Simulation summary

compound & symmetry & case & functional & remark & result \\
\hline
orthorhombic Co₃WTi₂Ge₃ & Amm2 & - & GGA-PBEsol & without LO-TO splitting & ω_max(Γ) 317 1/cm \\
tetragonal Al₈CoHf₂ & P4/mmm & - & optB86b-vdW & - & density of states within about 0.4 eV of the Fermi energy 0.371 states/eV per atom \\
CuAsO₂ & - & neutral oxygen vacancy defect in a sheet, 32 atoms/cell & TM & doubtful & EA 2.72 eV \\
Mg2PN3 & Cmc21 & Au substituting for P, 16.7% Au & r2SCAN meta-GGA & - & net magnetic moment of the simulation cell (spin only) 2 μB; largest local spin magnetic moment μ_spin 0.453 μB \\
tetragonal TaSr₂O₄ & I4/mmm & neutral interstitial tantalum, 35 atoms/cell & r2SCAN meta-GGA & doubtful: the average over energy may be far from the value at the Fermi level itself, and can even change the other way & density of states within about 0.4 eV of the Fermi energy 0.163 states/eV per atom \\
rhombohedral Nb₃TaCa₃N₈ & R3̄m & phosphorus incorporated on the nitrogen sublattice (3-fold site), 12.5% P doping & r2SCAN meta-GGA & - & density of states within about 0.4 eV of the Fermi energy 0.266 states/eV per atom \\
rhombohedral ordered Cs₁.₅Na₁.₅As & R3̄m & - & GGA-PBEsol & doubtful: the gap is so narrow that the bands may be inverted & hole effective mass (harmonic mean over directions) 1.546 mₑ \\
hexagonal Fe₃LaGe₂ & P6₃/mmc & neutral nitrogen interstitial, 36 atoms/cell & r2SCAN meta-GGA & - & density of states within about 0.4 eV of the Fermi energy 0.620 states/eV per atom; spin polarization ratio near the Fermi energy -27.63 %; largest local spin magnetic moment μ_spin 2.866 μB \\
monoclinic CoI₃ & C2/m & nanosheet, 2-layer-thick film & HSE12 & - & calculated E_g 2.08 eV \\
CsCu4S3 & P4/mmm & - & GGA-PBEsol & - & density of states within about 0.4 eV of the Fermi energy 0.508 states/eV per atom \\
WMoSSe2Te & P3m1 & - & HSE06+D3(BJ) & - & calculated gap between the highest occupied and lowest unoccupied levels 0.057 eV \\
orthorhombic Pd₂P & Cmc2₁ & tellurium incorporated on the phosphorus sublattice (9-fold site), 12.5% Te doping & BEEF-vdW & - & density of states within about 0.4 eV of the Fermi energy 0.345 states/eV per atom \\
Ba3In3Ga2 & P63/mmc & neutral N interstitial, 32-atom cell & r2SCAN meta-GGA & - & largest displacement of a host atom 0.606 Å \\
hexagonal InNi₂Y & P6₃/mmc & neutral antisite yttrium on the indium sublattice, 32 atoms/cell & N12 & - & density of states within about 0.4 eV of the Fermi energy 0.676 states/eV per atom \\
PdPtLa₂ & - & film, in (112̄0) orientation,, parent-cubic {110} orientation, with a thickness of about 8 Å & SOGGA & - & density of states within about 0.2 eV of the Fermi energy 0.685 states/eV per atom \\
tetragonal Pt₉Sc₂Y & P4/mmm & tantalum incorporated on the scandium sublattice, site fraction 1/4 & r2SCAN+rVV10 & - & density of states within about 0.4 eV of the Fermi energy 0.509 states/eV per atom \\